1. molybdenum platinum germanide (Mo<sub>12</sub>PtGe<sub>3</sub>) in #47: DFT-PBEsol D(E) averaged from about 0.4 eV below to about 0.4 eV above E<sub>F</sub> 0.528 states/eV per atom
2. intermetallic Hf<sub>3</sub>Rh<sub>4</sub>In in #166, neutral missing In atom, supercell size: 32 atoms: DFT-r2SCAN D(E) averaged from about 0.4 eV below to about 0.4 eV above E<sub>F</sub> 0.651 states/eV per atom
3. cerium silicide (Ce<sub>2</sub>Si<sub>7</sub>) in #65, Ga replacing Si (4-fold site), 1 out of 28: DFT-r2SCAN D(E) averaged from about 0.4 eV below to about 0.4 eV above E<sub>F</sub> 0.948 states/eV per atom
4. intermetallic Rh<sub>2</sub>PdAl<sub>3</sub> in #123, Hg replacing Al (8-fold site), 8.33% Hg substitution: DFT-r2SCAN D(E) averaged from about 0.4 eV below to about 0.4 eV above E<sub>F</sub> 0.356 states/eV per atom
5. intermetallic Sr<sub>2</sub>Ag<sub>4</sub>ZnSn<sub>3</sub> in #21, Ba replacing Sr, 1 out of 6: DFT-PBEsol D(E) averaged from about 0.4 eV below to about 0.4 eV above E<sub>F</sub> 0.446 states/eV per atom
6. V6RhCo in Pm-3, Ir substituting for Co, 1 in 4: DFT-HSE06 D(E) averaged from about 0.4 eV below to about 0.4 eV above E<sub>F</sub> 0.529 states/eV per atom
7. IrCu7 in Fm-3m, neutral C interstitial, 32-atom cell: DFT-HSE06 D(E) averaged from about 0.4 eV below to about 0.4 eV above E<sub>F</sub> 0.215 states/eV per atom
8. SrNiGa3 in I4mm, neutral B interstitial, 25-atom cell: DFT-PBEsol D(E) averaged from about 0.4 eV below to about 0.4 eV above E<sub>F</sub> 0.432 states/eV per atom
9. intermetallic Fe<sub>2</sub>RhAu in #123, Ag replacing Au, 1 out of 8: DFT-HSE06 (remark: doubtful: the cells may be in different spin or electronic states, so their differences needn't come from the stated change) D(E) averaged from about 0.4 eV below to about 0.4 eV above E<sub>F</sub> 0.338 states/eV per atom, spin polarization near the Fermi level -52.58 %, total spin moment per cell 60.99 μ_B, largest local spin magnetic moment μ<sub>spin</sub> 3.575 μ_B
10. Hf3Zr4Sc5Co2Bi4 in Amm2: DFT-HSE06 D(E) averaged from about 0.4 eV below to about 0.4 eV above E<sub>F</sub> 0.516 states/eV per atom, Hf<sub>4</sub>Zr<sub>2</sub>CoBi<sub>2</sub>–Zr<sub>2</sub>Sc<sub>4</sub>CoBi<sub>2</sub> mixing energy (Amm2 endmembers as reference) 26.62 meV atom⁻¹
11. distrontium cuprate in #71, Gd replacing Sr, 1 out of 10: DFT-r2SCAN D(E) averaged from about 0.4 eV below to about 0.4 eV above E<sub>F</sub> 0.126 states/eV per atom, spin polarization near the Fermi level -16.30 %, total spin moment per cell 7 μ_B, largest local spin magnetic moment μ<sub>spin</sub> 6.761 μ_B
12. intermetallic EuAg<sub>4</sub>In<sub>8</sub> in #12: DFT-HSE06 D(E) averaged from about 0.4 eV below to about 0.4 eV above E<sub>F</sub> 0.280 states/eV per atom, spin polarization near the Fermi level 0.45 %, largest local spin magnetic moment μ<sub>spin</sub> 7.018 μ_B
13. tantalum manganese germanide (TaMnGe) in #189, Zr replacing Ta, 1 out of 9: HSE03 D(E) averaged from about 0.4 eV below to about 0.4 eV above E<sub>F</sub> 0.366 states/eV per atom, spin polarization near the Fermi level 24.52 %, total spin moment per cell 27.89 μ_B, largest local spin magnetic moment μ<sub>spin</sub> 3.584 μ_B
14. intermetallic Fe<sub>6</sub>Co<sub>3</sub>Pt<sub>4</sub>Ni<sub>3</sub> in #65, Cr replacing Fe (next to 2 Co, 4 Fe, 2 Ni and 4 Pt), 1 out of 12: DFT-PBEsol (remark: doubtful) D(E) averaged from about 0.4 eV below to about 0.4 eV above E<sub>F</sub> 0.912 states/eV per atom, spin polarization near the Fermi level -33.53 %, total spin moment per cell 43.26 μ_B, largest local spin magnetic moment μ<sub>spin</sub> 2.799 μ_B
15. intermetallic MgLa<sub>4</sub>Zn<sub>3</sub> in #47, Hf replacing La (next to 6 La, 2 Mg and 6 Zn), 1 out of 16: DFT-r2SCAN D(E) averaged from about 0.4 eV below to about 0.4 eV above E<sub>F</sub> 0.896 states/eV per atom
16. Br<sub>2</sub>Ca<sub>3</sub>Cu<sub>2</sub>O<sub>4</sub> in #139: rVV10 D(E) averaged from about 0.4 eV below to about 0.4 eV above E<sub>F</sub> 0.155 states/eV per atom
17. titanium vanadium niobium oxide (TiV<sub>2</sub>NbO<sub>8</sub>) in #6: DFT-PBEsol D(E) averaged from about 0.4 eV below to about 0.4 eV above E<sub>F</sub> 0.381 states/eV per atom, spin polarization near the Fermi level 78.93 %, largest local spin magnetic moment μ<sub>spin</sub> 1.246 μ_B
18. V3W3Mo in P-1, Fe substituting for Mo, 1 in 4: DFT-HSE06 D(E) averaged from about 0.4 eV below to about 0.4 eV above E<sub>F</sub> 0.527 states/eV per atom
19. intermetallic NiAl<sub>7</sub> in #225, neutral missing Al atom (next to 10 Al and 2 Ni), supercell size: 64 atoms: r²SCAN+rVV10 (remark: doubtful) D(E) averaged from about 0.4 eV below to about 0.4 eV above E<sub>F</sub> 0.443 states/eV per atom
20. intermetallic VMoMn<sub>4</sub> in #216, neutral missing Mo atom, supercell size: 24 atoms: DFT (LDA) D(E) averaged from about 0.4 eV below to about 0.4 eV above E<sub>F</sub> 1.392 states/eV per atom
21. nickel boride (Ni<sub>5</sub>B<sub>3</sub>) in #69: DFT (LDA) D(E) averaged from about 0.4 eV below to about 0.4 eV above E<sub>F</sub> 0.497 states/eV per atom
22. NbCoGe in Pnma: DFT-PBEsol D(E) averaged from about 0.4 eV below to about 0.4 eV above E<sub>F</sub> 0.607 states/eV per atom
23. Y7Au2Te2 in Imm2, Al substituting for Au, 1 in 6: BLYP D(E) averaged from about 0.4 eV below to about 0.4 eV above E<sub>F</sub> 1.002 states/eV per atom
24. copper molybdenum nitride (CuMo<sub>7</sub>N<sub>8</sub>) in #39, middle impurity pair: DFT-r2SCAN (remark: doubtful: the cells may differ in a second way, such as a distortion that only some of them made, so their differences needn't come from the stated change) D(E) averaged from about 0.4 eV below to about 0.4 eV above E<sub>F</sub> 0.358 states/eV per atom
25. UBi2 in P4/nmm, Mg substituting for Bi (5-fold site), 6.25% Mg: DFT-PBEsol (remark: not the ground state) D(E) averaged from about 0.4 eV below to about 0.4 eV above E<sub>F</sub> 2.402 states/eV per atom, spin polarization near the Fermi level 78.43 %, total spin moment per cell 17.83 μ_B, largest local spin magnetic moment μ<sub>spin</sub> 2.171 μ_B
26. B2 MnNi in #221: revTPSS D(E) averaged from about 0.4 eV below to about 0.4 eV above E<sub>F</sub> 0.646 states/eV per atom, spin polarization near the Fermi level -47.93 %, largest local spin magnetic moment μ<sub>spin</sub> 3.645 μ_B
27. titanium selenide (Ti<sub>5</sub>Se<sub>4</sub>) in #87, Mg replacing Ti (12-fold site), 1 out of 15: DFT-HSE06 D(E) averaged from about 0.4 eV below to about 0.4 eV above E<sub>F</sub> 0.481 states/eV per atom
28. titanium vanadium indium carbide (TiVInC) in #164, Sn replacing In, 1 out of 8: DFT-PBEsol D(E) averaged from about 0.4 eV below to about 0.4 eV above E<sub>F</sub> 0.536 states/eV per atom
29. intermetallic VWSn in #139: vdW-DF3-opt2 D(E) averaged from about 0.4 eV below to about 0.4 eV above E<sub>F</sub> 0.849 states/eV per atom
30. chromium sulfide (Cr<sub>5</sub>S<sub>8</sub>) in #12, neutral missing Cr atom (site 3 of 3), supercell size: 26 atoms: DFT-HSE06 (remark: not the ground state; doubtful: the cells may be in different spin or electronic states, so their differences needn't come from the stated change) D(E) averaged from about 0.4 eV below to about 0.4 eV above E<sub>F</sub> 0.213 states/eV per atom, spin polarization near the Fermi level 87.24 %
31. intermetallic HfTiInAl in #99, Zr replacing Hf, 1 out of 8: DFT-r2SCAN D(E) averaged from about 0.4 eV below to about 0.4 eV above E<sub>F</sub> 0.695 states/eV per atom
32. intermetallic Ca<sub>4</sub>AuAg<sub>2</sub> in #166, Cd replacing Ag, 1 out of 8: HSE12s D(E) averaged from about 0.4 eV below to about 0.4 eV above E<sub>F</sub> 0.609 states/eV per atom